Crystal	System	Functional	Remark	Contribution of the assigned motion to the band [%]
hydroxylated (101) face of α-cristobalite SiO₂ with 4.9 OH nm⁻² present as single silanols	band of the bend of OH bonded to Hf (2 modes per cell) at the reacting site before the step Hf-O-H* + Ti(OMe)4 → Hf-O-Ti(OMe)3* + MeOH (earlier: HfCl4 binds at O-H and loses Cl as HCl, then H2O replaces the grafted group's Cl with OH, releasing HCl (three times)), simulation cell of 1.6 nm²	r2SCAN+rVV10	less sure, as it couples to atoms that were held	58
a-InGaZnO₄ with 6.9 surface OH sites per nm²	band of the rock of CH3 bonded to N (mixed with the umbrella of CH3 bonded to Si; the highest in wavenumber of 4 such; one mode per cell) at the reacting site before the step O-H* + O-SiMe2(NMe2)* → (O)2SiMe2* + HNMe2 (earlier: SiMe2(NMe2)2 binds at O-H and loses NMe2 as HNMe2), simulation cell of 1.2 nm²	r2SCAN+rVV10	one small patch, and a learned potential made the glass	56
hydroxyl-covered (0001) facet of hexagonal-phase La₂O₃ (10.0 OH/nm²)	band of the bend of OH bonded to three La (mixed with the Hf-O stretch of O bonded to Hf and three La; skeletal bend at La bonded to eight O; the 2nd highest in wavenumber of 3 such; one mode per cell) at the reacting site after the step O-HfCl3* + H2O → O-HfCl2(OH)* + HCl (earlier: HfCl4 binds at O-H and loses Cl as HCl), simulation cell of 1.2 nm²	r2SCAN+rVV10	one of several forms of this termination; the product may have lower forms; less sure, as it couples to atoms that were held	36
hydroxylated α-Al₂O₃(0001) with a bridging OH density of 15.3 nm⁻²	band of the Al-O stretch of OH bonded to two Al (one mode per cell) at the reacting site after the step O-H* + RuCp2 → O-Ru(C5H5)* + CpH, simulation cell of 1.4 nm²	r2SCAN+rVV10	the product may have lower forms; less sure, as it couples to atoms that were held	57